{"compound": "MgMn2NiB2", "space_group": "P6422", "method": "DFT (PBE)", "theoretical gap between occupied and unoccupied bands at the sampled k-points (may overestimate the band gap, reported as 0 below 0.1 eV) [eV]": 0.00}
{"compound": "HfSnO4", "space_group": "Cmmm", "system": "(001) plane strained biaxially by -2.25%", "method": "DFT (PBEsol)", "average volume per atom [A^3/atom]": 11.9}